a-InGaZnO₄ (cooling rate 3 K/ps), O atom (bonded to 1 Ga and 2 Zn; 2.78 Å from the defect) at an O vacancy (charge +2; the missing O was bonded to 1 Ga and 2 Zn; nearest metals Zn at 2.2 Å, Ga at 2.7 Å, Zn at 2.8 Å, Zn at 3.0 Å and Ga at 3.5 Å) by LAK on r2SCAN geometries (remark: such values missed their lab check; a learned potential made the glass; includes a lasting rearrangement of the glass) -> C_Q (e²qQ/h) of ¹⁷O 4.22 MHz
gaseous RuO2I2, name: diiododioxoruthenium by binary-encounter-Bethe (BEB) theory on G0W0 levels//ωB97X-D3(BJ) (remark: not checked against measurements) -> total electron-impact ionization cross section at 10 eV 0.112 Å², total electron-impact ionization cross section at 12 eV 1.36 Å², total electron-impact ionization cross section at 15 eV 4.08 Å², total electron-impact ionization cross section at 20 eV 8.26 Å², total electron-impact ionization cross section at 30 eV 13.6 Å², total electron-impact ionization cross section at 50 eV 17.4 Å²
single F adatom on bare CoSi2(111), ending in a Si-Co-Si trilayer by RPBE (remark: the same calculation in r2SCAN+rVV10 missed its lab check on barriers) -> ΔE_hop, easy direction 1.113 eV
MgZn3Se4 (space group P-43m), Na on Zn's site, an ordered alloy by hybrid DFT (HSE06) (remark: a lower state may be missing; a charge may not be stable; not checked against measurements) -> emission bandwidth at 300 K for electron capture by a center of charge 0 0.33 eV
hydroxylated α-Al2O3(0001), with 15.3 bridging OH per nm², C atom (in a molecule with no bond to the surface; bonded to 2 H, O and C) of intact adsorbed BuOH, coverage 0.73 per nm² by HSE06 ΔSCF on r2SCAN+rVV10 geometries -> C 1s binding energy (referenced to the vacuum level of the adsorbate-free surface, calibrated to one measured line) 291.07 eV
diamond cubic Si (space group Fd-3m, No. 227), Au–Li defect pair (Au_{Si}–Liᵢ), charge 0, spin 1, about C3v symmetry, nucleus: Au with 4 Si at 2.36 to 2.45 Å and 1 Li at 2.48 Å, part of the defect and with the most spin by hybrid DFT (HSE06) (remark: the ground state is unsure) -> integrated spin magnetization in the atom's Voronoi volume 0.351 electrons, s-orbital spin population in the atom's PAW sphere -0.005 electrons, p contribution to the site's PAW-sphere spin magnetisation 0.143 electrons, d-projected spin magnetization within the atom's PAW sphere 0.102 electrons
the reaction Si3H8* → SiH3SiH2SiH2* + H* on Si-terminated tetragonal WSi2(112) precovered with 6.4 Br per nm², 1.24 nm² cell by RPBE//rev-vdW-DF2 (remark: the layer has a lower arrangement that the search missed; the surface itself rearranges; the layer rearranges into a higher form than its reference, and a lower one may exist; the saddle is mainly another motion than the bond's breaking) -> transition-state level on the energy profile, with the gas-phase reactant as zero 2.32 eV
non-crystalline In-Ga oxide of metal composition In:Ga = 2:1, In atom (bonded to 6 O at 2.06 to 2.46 Å), undefected host, quenched structure no. 7 by HSE06 on r2SCAN geometries (remark: such values missed their lab check, which had only other elements; a learned potential made the glass; the sign means little, as η is near 1) -> ¹¹⁵In nuclear quadrupole coupling constant (C_Q) -223 MHz
clean Ru(0001) single-crystal surface, ordered monolayer of the phosphonic acid C10H6F17O3P (R-PO(OH)2 → RPO3H* + ½ H2, R = 1H,1H,2H,2H-perfluorodecyl), areal density 2.65 nm⁻², 1-molecule supercell by rev-vdW-DF2 (remark: not checked against measurements) -> per-molecule reaction energy ΔEr (from the uncoated surface and gaseous reactant, ΔEr < 0 favorable) -2.45 eV, reaction energy per unit area relative to the uncoated surface and gas-phase molecules (negative = favorable) -6.5 eV/nm², bare-substrate work function 5.35 eV
reaction HfCp2(NH)Cl2* → Hf(HCl)Cp2NCl* on Hf/N-terminated HfN(100) by harmonic transition-state theory on rev-vdW-DF2 (remark: this method missed its lab check on barriers; the path's real top is probably higher; probably too high; only an estimate, as no saddle converged) -> base-10 logarithm of the forward reaction rate constant in s⁻¹ at 200 °C -18.0, base-10 logarithm of the forward reaction rate constant in s⁻¹ at 300 °C -12.3, base-10 logarithm of the forward reaction rate constant in s⁻¹ at 400 °C -8.3, log10 kb(300 °C) in s⁻¹, backward reaction 8.5
hydroxylated monoclinic HfO2(-111), with 2.3 terminal OH and 2.3 bridging OH per nm², reaction O-H* + Fe(iPr-amd)2 → O-Fe(iPr-amd)* + HiPr-amd (first ligand exchange; iPr-amd = N,N'-diisopropylacetamidinato), 1.31 nm² cell by r2SCAN+rVV10 (remark: crowded by its periodic images) -> d(H–N) at the TS (bond formed) 1.23 Å, d(Fe–O) at the TS (bond formed) 2.37 Å, d(O–H) at the TS (bond cleaved) 1.24 Å, TS bond length of the shorter of the two Fe–N bonds that are cleaved 2.24 Å, R(Fe-N) in the transition-state geometry, longer of the two bonds broken 2.88 Å, lower bound on the magnitude of the imaginary frequency at the transition state 651 cm-1
solid Fe(C9H14P)(C5H5) (C9H14P has SMILES CC(C)(C)[PH+]=C1C=CC=C1), molecular P212121 phase with a 4-formula-unit primitive cell by PBE0-D4//rev-vdW-DF2 (remark: the same calculation in rev-vdW-DF2 missed its lab check on differences between like compounds) -> magnitude of the static lattice energy (vibrations neglected) 95.5 kJ mol⁻¹, sublimation enthalpy ΔH_sub at 298 K 90.5 kJ mol⁻¹, dispersion component (D4) of the static energy of sublimation 104.2 kJ mol⁻¹